Computed values

Hf2ZrTiO8 in P-42m / DFT-PBEsol (remark: doubtful) / hole effective mass mh* harmonically averaged over directions: 2.304 m₀
CrTiCN in R3m / DFT-r2SCAN / net magnetization: 0.62 μ_B/atom
Sr2TiRuO6 in P4/mmm, under biaxial strain of +2.4% in the (001) plane / DFT-PBEsol / volume per atom: 12.2 Å³/atom
CdZnO2 in Pmn21 / PBE0@PBE / computed minimum direct band gap: 2.173 eV
β-BiPd / SCAN / density of electronic states g(E) within roughly 0.4 eV on either side of the Fermi level: 0.452 states/eV per atom
In3Al2P4Sb in Cm / DFT-PBEsol (remark: without LO-TO splitting) / maximum zone-center phonon frequency (no LO-TO splitting): 421 cm^-1
ScAsSe2Te, sheet / DFT-PBE (remark: doubtful) / ionization energy: 6.33 eV
fcc Ti / LAK / density of electronic states g(E) within roughly 0.2 eV on either side of the Fermi level: 1.495 states/eV per atom / mean Fermi speed: 3.314 10⁵ m/s / polycrystalline shear modulus in the Voigt-Reuss-Hill approximation: 43.22 GPa / Young's modulus (Voigt–Reuss–Hill average): 114.4 GPa / elastic tensor component C11: 133.8 GPa / elastic tensor component C12: 95.09 GPa; vs experiment: Ti (P63/mmc): Young's modulus 106 GPa (99.8-99.9% pure); Ti (α (hcp), P63/mmc): shear modulus 44 GPa (293 K)
In2AlN3 in C2/m / WC / volume per atom: 11.5 Å³/atom
Mn2Fe2PdNi3 in Pmmm / DFT-r2SCAN (remark: doubtful: it includes the strain energy of another functional's geometry) / enthalpy of formation: -0.14 eV per atom
SnSb2Te4, freestanding sheet / DFT-PBEsol / lowest optical-branch frequency at the BZ center (negative for an imaginary mode): 32.68 cm^-1
YbReMnSb2 in P3m1, +0.75% uniaxial strain parallel to [0001] / SCAN (remark: doubtful; 4f moments left out) / density of electronic states g(E) within roughly 0.2 eV on either side of the Fermi level: 0.576 states/eV per atom / electron spin polarization in an energy window around EF: 44.08 % / largest local spin magnetic moment μ_spin: 3.243 Bohr magnetons
Cs2GeCl3I3 in R3m / DFT-PBE / computed minimum direct band gap: 0.324 eV
α-quartz SiO2 in P3_221, at 4.5 GPa / DFT (LDA) / lowest optical-branch frequency at the BZ center (negative for an imaginary mode): 144.9 cm^-1 / orientationally averaged electronic relative permittivity εr,∞: 2.672 / long-wavelength refractive index n∞ averaged over polarisation directions: 1.635 / birefringence (ne − no): 0.013; vs experiment: SiO2 (quartz (amethyst), P3121) at ambient pressure: size of the birefringence 0.009 (single crystal); SiO2 (quartz, P3121) at ambient pressure: refractive index 1.553 (at 589.3 nm, 293 K); SiO2 (α-quartz, P3121) at ambient pressure: electronic permittivity 2.4
zinc-blende SiGe / DFT-r2SCAN / computed bandgap: 0.77 eV; vs experiment: Si0.5Ge0.5 (alloy, amorphous): optical gap 1.43 eV (film, hydrogenated a-Si,Ge:H, about 50 at.% Ge, magnetron sputtered, Tauc plot)
FeCoPt2 in Fm-3m / DFT-PBEsol (remark: not the ground state) / enthalpy of formation: 0.04 eV per atom